Calculated properties

La8Se11S in Pm by N12 -> V/N 27 Å^3/atom
AgGaCl$_{3}$Br in P1 by GGA-PBEsol -> Hill-averaged shear modulus G$_{H}$ 2.97 GPa, polycrystalline Young's modulus (Hill) 7.58 GPa, Hill-averaged Poisson ratio 0.278, speed of sound (longitudinal, polycrystalline) 1.683 km/s, transverse acoustic velocity v$_{T}$ in polycrystalline form 0.933 km/s
ZrSnSSe3 in P3m1 by DFT-LDA (remark: without LO-TO splitting) -> highest-frequency Γ mode without LO–TO splitting 301 cm^-1
B$_{5}$N$_{2}$P$_{2}$As in I$\bar{4}$m2, pressure: 5 GPa by r2SCAN meta-GGA -> min. optical phonon freq. at Γ (imag. as negative) 174.9 cm^-1
PtPbF6 in R-3 by r2SCAN meta-GGA -> heat of formation -2.0 eV atom⁻¹
MgCuInTe$_{2}$S in Cm by r2SCAN meta-GGA -> maximum zone-centre phonon frequency ω$_{max}$ of the modelled cell 325.1 cm^-1, alloy formation enthalpy from the Cm parent compounds MgCuInTe$_{3}$ and MgCuInS$_{3}$ 39.38 meV atom⁻¹
ordered Pd₂In₀.₅Ga₀.₅Al₂ in C2/m, at 3 GPa by GGA-PBEsol (remark: without LO-TO splitting) -> highest-frequency Γ mode without LO–TO splitting 346 cm^-1
Mo$_{3}$In intermetallic in P4/mmm by GGA-PBEsol -> incompressibility 185 GPa
LaSc$_{2}$N (lanthanum scandium nitride) in R$\bar{3}$m by HSE06 hybrid DFT -> min. optical phonon freq. at Γ (imag. as negative) 19.41 cm^-1
ZnSb$_{2}$S in R3m by r2SCAN+D3(BJ) -> heat of formation -0.3 eV atom⁻¹
CuAuSn intermetallic in I4/mmm, +1.5% (001) biaxial strain by HSE06 hybrid DFT -> min. optical phonon freq. at Γ (imag. as negative) 37.50 cm^-1
BaCaZnIn intermetallic in F$\bar{4}$3m by HSE06 hybrid DFT -> calculated E$_{gap}$ 0.0 eV